{"formula": "InLu2Se", "sg": "R-3m", "case": "on the lattice of Sc2InSe", "xc": "BLYP", "density of states within about 0.2 eV of the Fermi level [states/eV per atom]": 0.427, "mean Fermi velocity [10⁵ m/s]": 5.296}
{"formula": "Al4MgAgLa", "sg": "P4/mmm", "xc": "LDA (VWN)", "density of states within about 0.2 eV of the Fermi level [states/eV per atom]": 0.392}
{"formula": "Lu3MgO", "sg": "Pm-3m", "case": "+1% biaxial strain in the (111) plane", "xc": "GGA-PBEsol", "density of states within about 0.2 eV of the Fermi level [states/eV per atom]": 0.533, "energy relative to the unstrained cell [meV/atom]": 2.134, "mean in-plane stress, positive in tension [GPa]": 1.712}
{"formula": "In", "sg": "Cmcm", "xc": "GGA-PBEsol", "remark": "doubtful: the k-mesh, or the interpolation on it, may be too coarse", "density of states within about 0.2 eV of the Fermi level [states/eV per atom]": 0.469}
{"formula": "Nb3CN2", "sg": "P-62m", "xc": "r2SCAN+D3(BJ)-ATM", "density of states within about 0.2 eV of the Fermi level [states/eV per atom]": 0.426}
{"formula": "Ru2YSrGe2", "sg": "P4mm", "xc": "LAK", "density of states within about 0.2 eV of the Fermi level [states/eV per atom]": 0.625}
{"formula": "Si5C", "sg": "P3m1", "xc": "LDA", "density of states within about 0.2 eV of the Fermi level [states/eV per atom]": 0.139}
{"formula": "Mo5W3", "sg": "P4/mmm", "xc": "r2SCAN+rVV10", "remark": "doubtful", "density of states within about 0.2 eV of the Fermi level [states/eV per atom]": 0.440}
{"formula": "SnY3C", "sg": "Pm-3m", "xc": "r²SCAN", "density of states within about 0.2 eV of the Fermi level [states/eV per atom]": 0.436, "Drude plasma energy (mean over directions) [eV]": 3.138, "resistivity times mean free path, ρλ (mean over directions) [10⁻¹⁶ Ω m²]": 22.58}
{"formula": "NbTaN", "sg": "P4/nmm", "xc": "GGA-PBEsol", "density of states within about 0.2 eV of the Fermi level [states/eV per atom]": 0.567, "shear modulus (Hill average) [GPa]": 121.7, "Young's modulus (Hill average) [GPa]": 318.0, "elastic constant C11 [GPa]": 464.2, "elastic constant C12 [GPa]": 182.3, "elastic constant C13 [GPa]": 187.6}
{"formula": "WRuCoNi", "sg": "Pmmm", "case": "+1% biaxial strain in the (001) plane", "xc": "HSE06", "density of states within about 0.2 eV of the Fermi level [states/eV per atom]": 0.441, "spin polarisation near the Fermi level [%]": 24.66, "largest spin moment on one atom [μB]": 1.985}
{"formula": "Ir2TaTi5", "sg": "P-4m2", "xc": "HSE06", "density of states within about 0.2 eV of the Fermi level [states/eV per atom]": 0.751}
{"formula": "AlGa3P2Sb2", "sg": "P3m1", "xc": "LDA", "density of states within about 0.2 eV of the Fermi level [states/eV per atom]": 0.051}
{"formula": "NiSe2", "sg": "P-3m1", "xc": "rVV10", "density of states within about 0.2 eV of the Fermi level [states/eV per atom]": 0.505, "mean Fermi velocity [10⁵ m/s]": 4.728}
{"formula": "CuAuIn4", "sg": "I422", "xc": "HSE06", "density of states within about 0.2 eV of the Fermi level [states/eV per atom]": 0.282}
{"formula": "Ti3Ge", "sg": "Pm-3m", "xc": "r2SCAN+rVV10", "density of states within about 0.2 eV of the Fermi level [states/eV per atom]": 1.073, "mean Fermi velocity [10⁵ m/s]": 2.595}
{"formula": "GaTi6Sb", "sg": "Pm-3", "xc": "HSE06", "density of states within about 0.2 eV of the Fermi level [states/eV per atom]": 1.088}
{"formula": "RhScLaSi2", "sg": "I-4m2", "xc": "r2SCAN-L", "density of states within about 0.2 eV of the Fermi level [states/eV per atom]": 0.509}
{"formula": "Cu2RhMg3", "sg": "P-3m1", "xc": "AM05", "density of states within about 0.2 eV of the Fermi level [states/eV per atom]": 0.391}
{"formula": "Nb5In", "sg": "P4/mmm", "xc": "HSE06", "density of states within about 0.2 eV of the Fermi level [states/eV per atom]": 0.638}
{"formula": "PdCu2", "sg": "C2/m", "case": "+1.2% uniaxial strain along [100]", "xc": "r²SCAN", "density of states within about 0.2 eV of the Fermi level [states/eV per atom]": 0.320, "energy relative to the unstrained cell [meV/atom]": 0.476, "uniaxial stress, positive in tension [GPa]": 1.037}
{"formula": "Al7AuLa2", "sg": "P-4m2", "case": "on the lattice of Sr2AuAl7", "xc": "AM05", "remark": "doubtful", "density of states within about 0.2 eV of the Fermi level [states/eV per atom]": 0.330}
{"formula": "Pd5Mg", "sg": "P-62m", "case": "on the lattice of Pd5Zn", "xc": "HSE06", "remark": "doubtful", "density of states within about 0.2 eV of the Fermi level [states/eV per atom]": 0.737}
{"formula": "CuPt", "sg": "P4/nmm", "xc": "MS0", "density of states within about 0.2 eV of the Fermi level [states/eV per atom]": 0.843, "mean Fermi velocity [10⁵ m/s]": 4.123}
{"formula": "Ag2Au3", "sg": "C2/m", "case": "+2.4% biaxial strain in the (001) plane", "xc": "HSE06", "density of states within about 0.2 eV of the Fermi level [states/eV per atom]": 0.219, "mean in-plane stress, positive in tension [GPa]": 2.527}
{"formula": "ZnAg2Au", "sg": "I4/mmm", "xc": "r2SCAN+rVV10+SOC", "density of states within about 0.2 eV of the Fermi level [states/eV per atom]": 0.263, "mean Fermi velocity [10⁵ m/s]": 13.04}
{"formula": "InNi6Ta", "sg": "P4/mmm", "xc": "r²SCAN", "density of states within about 0.2 eV of the Fermi level [states/eV per atom]": 0.192}
{"formula": "ZnNiBa", "sg": "P-6m2", "xc": "SG4", "density of states within about 0.2 eV of the Fermi level [states/eV per atom]": 0.507, "mean Fermi velocity [10⁵ m/s]": 4.426, "Drude plasma energy (mean over directions) [eV]": 3.664, "Drude plasma energy (in the basal plane) [eV]": 3.836, "Drude plasma energy (along c) [eV]": 3.295, "resistivity times mean free path, ρλ (mean over directions) [10⁻¹⁶ Ω m²]": 19.43}
{"formula": "SrCaAu2Zn", "sg": "Imm2", "case": "+1% uniaxial strain along [001]", "xc": "r2SCAN-L", "density of states within about 0.2 eV of the Fermi level [states/eV per atom]": 0.452}
{"formula": "GaSrN", "sg": "P4/nmm", "case": "-1% uniaxial strain along [100]", "xc": "optB88-vdW", "density of states within about 0.2 eV of the Fermi level [states/eV per atom]": 0.166, "energy relative to the unstrained cell [meV/atom]": 0.423, "uniaxial stress, positive in tension [GPa]": -0.949}
{"formula": "Ni5Pd", "sg": "P-6m2", "xc": "HSE06", "density of states within about 0.2 eV of the Fermi level [states/eV per atom]": 0.359, "spin polarisation near the Fermi level [%]": -31.88, "largest spin moment on one atom [μB]": 1.145}
{"formula": "MoNbS3Se", "sg": "P3m1", "case": "-0.75% uniaxial strain along [11-20]", "xc": "r2SCAN+D3(BJ)", "density of states within about 0.2 eV of the Fermi level [states/eV per atom]": 0.475, "energy relative to the unstrained cell [meV/atom]": 0.572, "uniaxial stress, positive in tension [GPa]": -1.347}